First-principles data

Crystal & Space group & System & Theory & Remark & Result \\
\hline
cubic indium sesquioxide & - & fluorine–vacancy complex (F$_{O}$–V$_{In}$), at the In site with 6 O neighbors (average distance 2.19 Å), spin moment 2 μB in the +2 charge state and 1 μB in the +1 charge state & r2SCAN + one-dimensional multiphonon theory with HSE06 coupling & the same atoms are lower as another defect; one charge would lose its carrier to a band; from an extrapolated curve; other routes probably dominate; such values missed their lab check badly, and real capture can be far faster & direct MPE electron capture cross section at 300 K (initial charge +2) 4.3e-17 cm² \\
ZrO$_{2}$ in the tetragonal P42/nmc structure with Ga replacing 12.5% of the cations, charge-balanced by vacancies on 3.12% of the O sites & - & Zr$_{28}$Ga$_{4}$O$_{62}$ SQS supercell, one configuration, matched to the polar phase's (111) plane at 0% biaxial strain, own lowest-energy orientation & HSE06 on r2SCAN+rVV10 geometries & not checked against measurements; the tetragonal cell is distorted, and is tetragonal only on average & calculated band gap E$_{g}$ (counting any defect levels) 5.39 eV \\
amorphous GaZnO_x (Ga/Zn = 1/1) & - & Zn atom (bonded to 4 O at 1.93 to 2.03 Å) (the higher in coupling of 2 such), quenched structure 4, no defects & r2SCAN & such values missed their lab check; a learned potential made the glass & QCC C_Q for Zn-67 16.4 MHz; asymmetry parameter of the nuclear quadrupole interaction 0.63 \\
(110) MgF$_{2}$ & - & ligand transfer F* + Sn(acac)2 → acac* + SnF(acac), which hands acac to a top Mg atom (originally bonded to 5 F), 1.58 nm² surface cell & HSE06-D3(BJ)//r2SCAN+rVV10 & r2SCAN+rVV10 missed its lab check on barriers; a lower path may exist; a more strongly bound state lies off this path; the saddle may be that of another motion & effective activation energy E$_{a}$,eff (largest uphill climb from any state to a later one, desorption included) 1.14 eV \\
adsorbed NO on Si-terminated CoSi$_{2}$(111) carrying 5.4 pre-adsorbed N per nm² & - & surface cell area 1.12 nm² & optB88-vdW//rev-vdW-DF2 & the same calculation in rev-vdW-DF2 missed its lab check on clean surfaces; the surface itself rearranges; the layer rearranges into a higher form than its reference, and a lower one may exist; the layer has a lower arrangement that the search missed; may include a further rebuilding of the surface; the layer is metastable & adsorption energy, with more negative values meaning stronger binding -2.51 eV \\
otherwise uncovered silicon (001) surface with 2×1 periodicity & - & reaction F* + H* → HF(g) (recombinative desorption) at facing atoms of two dimer rows (Ge-F and Ge-H), 2.36 nm² surface cell & r2SCAN+rVV10 & - & ZPE correction to the barrier -0.11 eV \\
reaction Rh(cod)(Cp)* → Rh(cyclo[CCHCHCHCH])(cod)* + H* on Rh(211) precovered with 11.2 H per nm² & - & 1.78 nm² cell, cod: 1,5-cyclooctadiene & r2SCAN+rVV10//rev-vdW-DF2 & the same calculation in rev-vdW-DF2 missed its lab check on clean surfaces' barriers; an adsorbate's ring lies on the surface, and has nearly left its metal; the slab's lower magnetic state isn't used & E$_{TS}$ − E$_{IS}$, with the adsorbed reactant as initial state 1.08 eV \\
alpha-aluminium oxide & R$\bar{3}$c, No. 167 & carbon–nitrogen complex (C$_{O}$–N$_{O}$), q = 0, point group C1 & RPBE at r2SCAN's lattice & - & d(N–C) at the defect 1.558 Å \\
Ni2Al3 & P-3m1 & dissolved Zn, rich limits set by the pure elements or spontaneous vacancies, ignoring other compounds & RPBE on r2SCAN geometries & the same calculation in r2SCAN missed its lab check; this route is in doubt & activation energy for Ni-vacancy-mediated diffusion at equilibrium under Ni-rich conditions, referenced to the most stable site 6.06 eV; activation energy for Al-vacancy-mediated diffusion at equilibrium under Ni-rich conditions, referenced to the most stable site 2.45 eV; activation energy for Ni-vacancy-mediated diffusion at equilibrium under Al-rich conditions, referenced to the most stable site 2.95 eV; activation energy for Al-vacancy-mediated diffusion at equilibrium under Al-rich conditions, referenced to the most stable site 4.30 eV \\
alpha-quartz silicon dioxide & P3$_{2}$21, No. 154 & fluorine–tin complex (F$_{O}$–Sn$_{Si}$), N↑ − N↓ equivalent to 0 μB at q = +1 and 1 μB at q = 0, higher-lying local minimum at q = +1 & HSE06 + one-dimensional multiphonon theory & it has rearranged away from the named sites; such values missed their lab check badly, and real capture can be far faster & direct MPE hole capture cross section at 300 K (initial charge 0) 1.7e-22 cm²; direct MPE hole capture cross section at 150 K (initial charge 0) 4.9e-23 cm²; direct MPE hole capture cross section at 450 K (initial charge 0) 6.7e-22 cm²; C$_{p}$ (300 K, direct multiphonon capture, defect charge q = 0 before capture) 9.9e-16 cm³/s; thermal activation energy of σ$_{p}$ near 300 K, hole capture by the defect in charge state 0 0.07 eV \\
amorphous In-Ga-Zn oxide (In:Ga:Zn = 3:1:2) & - & O atom (neighbours Ga at 1.87 Å (which has 4 O), Zn at 1.97 Å (4 O), In at 2.13 Å (5 O)), defect-free, quenched sample 5, 1 eV broadening, energy scale calibrated to ZnO's measured peak & r2SCAN with half a core hole & such values missed their lab check; a learned potential made the glass & oxygen K-edge XAS onset (0.25 Mb cross-section threshold) 531.84 eV; O K-edge absorption centroid position in the 528–548 eV window 538.75 eV; X-ray absorption peak energy E$_{p}$ (O K edge, 1st of 3 peaks) 536.0 eV; O K-edge NEXAFS peak energy (2nd peak out of 3) 538.9 eV; position of the 3rd of 3 oxygen K-edge X-ray absorption peaks 545.8 eV \\
β-Si3N4(0001) with 6.0 NH2 and 6.0 NH per nm² & - & reaction N-Si(SiCl3)Cl2* + NH2 → N-Si(SiCl3)Cl(NH2)* + Cl (ligand's substitution by a radical; following N-H* + Si2Cl6 → N-Si(SiCl3)Cl2* + HCl; the grafted Si is bonded to one NH of the surface; SiCl3 = trichlorosilyl), 1.50 nm² cell & HSE06-D3(BJ)//r2SCAN+rVV10 & not checked against measurements; a state is metallic, and so sensitive to the k-mesh; its electronic state is in doubt & energy of the adsorbed products relative to the separated reactants, prior to desorption -0.75 eV; desorption energy of the gas-phase product 0.80 eV \\